crystal, system, functional, remark, result
free-standing (100) slab of polar orthorhombic (Pca21) ZrO2 with 6 cation layers, "unpassivated film, in-plane lattice biaxially strained by -3%, c is the polar axis", r²SCAN+rVV10, not checked against measurements; the k-mesh can miss a band edge, average ionization potential of the two surfaces 7.86 eV; electron affinity averaged over both surfaces 3.63 eV; computed bandgap (counting any surface states) 4.23 eV
"slab model of the monoclinic Hf0.5Zr0.5O2 (011) surface (P21/c, free-standing, 8 cation layers)", "alternating Hf/Zr planes, under +3% in-plane biaxial strain, no adsorbates", HSE06 on r²SCAN+rVV10 geometries, not checked against measurements; the k-mesh can miss a band edge, ionization energy of the surface with the higher vacuum level 7.01 eV; ionization energy of the surface with the lower vacuum level 6.95 eV; EA (higher-vacuum-level surface) 1.86 eV; EEA on the low-vacuum-level side of the slab 1.80 eV; computed bandgap (counting any surface states) 5.15 eV
free-standing (111) slab of polar orthorhombic (Pca21) HfO2 with 5 cation layers, "polar c axis, 45 Å² surface cell with 2 H2O adsorbed per face and 1 H⁺ moved from the P+ face to the P− face", one-shot HSE06 on r²SCAN+rVV10 orbitals and geometries, this method missed its lab check; sensitive to the arrangement of H; the k-mesh can miss a band edge, bulk-referenced ionization potential of the positively polarized surface 6.93 eV; E_vac − E_VBM(bulk) at the negative polar surface 7.26 eV